Simulation summary

According to PBE, Cd substituting for Al in GaAlP2 [P-4m2] (1 in 8) (remark: doubtful) has a substitution energy of 1.96 eV.
According to r2SCAN, an In substitutional on Al (In_Al) (next to 9 Al and 5 Ru) in Ru2Al3 [I4/mmm] (1 out of 27) has a substitution energy of 1.96 eV.
According to PET-OMAD-S (machine-learned potential), Ga substituting for Ge in Sn2GeSTe2 [P3m1] (1 in 4) has a substitution energy of -0.19 eV.
According to RPBE, Br substituting for Te in InTe [Fm-3m] (1 in 16) (remark: doubtful: it includes the strain energy of another functional's geometry) has a substitution energy of -0.55 eV.
At the PET-OMat-S (machine-learned potential) level, Sb substituting for S (4-fold site) in Ag5PS4Cl2 [Amm2] (1 in 12) shows a substitution energy of 1.42 eV.
According to WC, a Hg substitutional on Ag (Hg_Ag) in tetragonal silver indium disulfide (1 out of 8) (remark: doubtful: it includes the strain energy of another functional's geometry) has a substitution energy of 0.67 eV.
According to MACE-MPA-0 (machine-learned potential), Mg substituting for Zn in TiZnGa2 [P4/mmm] (1 in 8) has a substitution energy of 0.32 eV.
At the PET-MAD-S 1.6 (machine-learned potential) level, Ge substituting for Sb in SrCuSb [P63/mmc] (1 in 8) shows a substitution energy of 1.06 eV.
According to PBE, a Ge substitutional on Al (Ge_Al) (next to 1 Co) in CoAg3Al6 [P3m1] (1 out of 18) has a substitution energy of 0.81 eV.
According to LDA, an In substitutional on Sn (In_Sn) in ordered Sn0.5Ge0.5S2 [P3m1] (1 out of 4) (remark: doubtful: it includes the strain energy of another functional's geometry) has a substitution energy of 0.52 eV.
According to PBEsol, a Ga substitutional on Au (Ga_Au) in Cu3Au-type AuAg3 (1 out of 8) has a substitution energy of 0.04 eV.
According to PBE, a Bi substitutional on Ge (Bi_Ge) in beta-trigermanium tetranitride [P6_3/m] (1 out of 12) (remark: doubtful) has a substitution energy of 4.23 eV.
According to MACE-MPA-0 (machine-learned potential), a Bi substitutional on Zn (Bi_Zn) in Li3Zn [Fm-3m] (1 out of 8) has a substitution energy of -1.41 eV.
According to PBE, a Cl substitutional on O (Cl_O) in La6In2CO [P4/mmm] (1 out of 4) has a substitution energy of 3.01 eV.
According to r2SCAN, a P substitutional on Si (P_Si) (next to 1 C) in Si4CGe3 [R3m] (1 out of 16) has a substitution energy of 0.04 eV.
According to PET-OMat-S+D3(BJ) (machine-learned potential), a P substitutional on S (P_S) (site 2 of 4) in ordered In0.25Ga0.75S [P3m1] (1 out of 16) has a substitution energy of 1.69 eV.